Simulation summary

According to scalar-relativistic r2SCAN, an isolated pair of neutral B and Mg atoms (lowest electronic state found, spin-unrestricted) has a net unpaired electron count at an internuclear distance of 0.07 Å of 1, a net unpaired electron count at an internuclear distance of 0.1 Å of 1, a net unpaired electron count at an internuclear distance of 0.125 Å of 1, a net unpaired electron count at an internuclear distance of 0.15 Å of 1, a net unpaired electron count at an internuclear distance of 0.2 Å of 1 and a net unpaired electron count at an internuclear distance of 0.25 Å of 3. According to rev-vdW-DF2, the band of the antisymmetric Mo-Cl stretch of Cl bonded to Mo (mixed with the skeletal bend at Mo bonded to three Cl and two N; skeletal bend at Si bonded to four N; one mode per cell) at the reacting site after the step N-MoCl4* + NH3 → N-MoCl3(NH2)* + HCl (earlier: MoCl5 binds at N-H and loses Cl as HCl; one surface proton had also moved) on β-Si3N4(0001) (NH2: 6.0 nm⁻², NH: 6.0 nm⁻²) (cell area 1.5 nm²) (remark: not checked against measurements; the product may have lower forms; less sure, as it couples to atoms that were held) has an infrared band strength per cell for out-of-plane polarisation of 0.8 km/mol.